r2SCAN meta-GGA gives monoclinic Nb3VO10 (C2/m) a theoretical least direct gap of 1.73 eV.
HSE06 hybrid DFT predicts that orthorhombic gallium(III) arsenate (Pnma) has a theoretical least direct gap of 4.74 eV, a theoretical band gap with spin-orbit coupling of 4.65 eV, a density of 5.05 g/cm³ and an energy above competing phases of 49 meV/atom. In experiments on GaAsO4 (hexagonal, P3121), the density is 4.2 g/cm³.
HSE06 hybrid DFT predicts that orthorhombic Ga5O6(BO3) (Cmc2_1) has a theoretical least direct gap of 5.19 eV, a theoretical band gap with spin-orbit coupling of 5.13 eV, a density of 4.55 g/cm³ and an energy above competing phases of -10 meV/atom.
HSE06 hybrid DFT predicts that trigonal Zr2GeO6 (P321) has a theoretical least direct gap of 5.15 eV.
HSE06 hybrid DFT predicts that trigonal BiAs3O6 (P-3) has a theoretical least direct gap of 4.66 eV.
HSE06 hybrid DFT predicts that orthorhombic MnTi2O5 (Pbam) has a theoretical least direct gap of 3.08 eV.
HSE06 hybrid DFT predicts that tetragonal ordered Mg0.4Cd0.6Se (I-4m2) has a theoretical least direct gap of 2.25 eV.
HSE06+D3 predicts that trigonal CaCdIn(OH)S3 (P3m1) has a theoretical least direct gap of 1.52 eV, a theoretical band gap with spin-orbit coupling of 1.50 eV, a density of 4.16 g/cm³ and an energy above competing phases of 63 meV/atom.
HSE06 hybrid DFT predicts that rhombohedral Li3Sb(OH)6F2 (R-3m) has a theoretical least direct gap of 5.91 eV.
HSE06 hybrid DFT predicts that rhombohedral SiPCl (R3m) has a theoretical least direct gap of 3.30 eV.
HSE06 hybrid DFT predicts that bixbyite diindium trioxide has a theoretical least direct gap of 2.63 eV, a density of 7.07 g/cm³ and an energy above competing phases of -533 meV/atom. In experiments on it, the band gap is 2.7 eV and the density is 7.179 g/cm³ (D5_3).
HSE06 hybrid DFT predicts that orthorhombic Ba2CdO3 (Immm) has a theoretical least direct gap of 1.79 eV and a theoretical band gap with spin-orbit coupling of 1.78 eV.
HSE06 hybrid DFT predicts that trirutile nickel tantalate has a theoretical least direct gap of 4.51 eV.
HSE06 hybrid DFT gives La2W3O12 (C2/c) a theoretical least direct gap of 5.47 eV, a theoretical band gap with spin-orbit coupling of 5.36 eV, a density of 6.50 g/cm³ and an energy above competing phases of -19 meV/atom. Experimentally, La2W3O12 (C2/c) has a density of 6570 kg/m³.
HSE06 hybrid DFT gives tetragonal ZnBeSe2 (I-42d) a theoretical least direct gap of 3.58 eV and a theoretical band gap with spin-orbit coupling of 3.44 eV.
HSE06 hybrid DFT predicts that orthorhombic Gd2Cr3O12 (Pba2) has a theoretical least direct gap of 3.57 eV.
HSE06 hybrid DFT predicts that La2GaN3 (C2/c) has a theoretical least direct gap of 2.78 eV and a theoretical band gap with spin-orbit coupling of 2.62 eV.
r2SCAN+rVV10 predicts that B14As3P11 (P-4m2) has a theoretical least direct gap of 1.03 eV.
HSE06 hybrid DFT gives trigonal CsScTeSe (P-3m1) a theoretical least direct gap of 1.78 eV and a theoretical band gap with spin-orbit coupling of 0.78 eV.
HSE06 hybrid DFT predicts that tetragonal BeCdGe2P4 (I-4) has a theoretical least direct gap of 2.01 eV, a density of 4.08 g/cm³ and an energy above competing phases of 46 meV/atom.
HSE06 hybrid DFT predicts that Li3SrAlO4 (P-1) has a theoretical least direct gap of 6.41 eV.
HSE06 hybrid DFT predicts that monoclinic CuCdGeO4 (P2_1/c) has a theoretical least direct gap of 3.37 eV, a density of 5.87 g/cm³ and an energy above competing phases of 14 meV/atom.
HSE06 hybrid DFT predicts that β-bismuth sesquioxide has a theoretical least direct gap of 2.68 eV. As measured, it has a band gap of 2.58 eV (β, tetragonal).
HSE06 hybrid DFT gives tetragonal Ag2AlBSe4 (I-4) a theoretical least direct gap of 2.41 eV, a theoretical band gap with spin-orbit coupling of 2.34 eV, a density of 5.39 g/cm³ and an energy above competing phases of 32 meV/atom.
HSE06 hybrid DFT predicts that cubic FeRh2S4 (Fd-3m) has a theoretical least direct gap of 1.61 eV and a theoretical band gap with spin-orbit coupling of 1.44 eV.
HSE06 hybrid DFT predicts that tetragonal K2PdSi5S12 (P4/nbm) has a theoretical least direct gap of 2.62 eV.
HSE06 hybrid DFT gives orthorhombic RbK2SeF (Pna2_1) a theoretical least direct gap of 3.13 eV and a theoretical band gap with spin-orbit coupling of 3.04 eV.
HSE06 hybrid DFT predicts that monoclinic CoAl3O6 (Cm) has a theoretical least direct gap of 4.45 eV.
r2SCAN+rVV10 gives CdIn2SnP4 (I-4) a theoretical least direct gap of 0.80 eV.
HSE06 hybrid DFT predicts that Cs2Mg24Te25 (I-4m2) has a theoretical least direct gap of 2.43 eV.
HSE06 hybrid DFT predicts that Sr2TiGeO6 (Fm-3m) has a theoretical least direct gap of 4.40 eV and a theoretical band gap with spin-orbit coupling of 4.38 eV.
HSE06 hybrid DFT predicts that monoclinic cupric chromate (P2_1/c) has a theoretical least direct gap of 3.06 eV.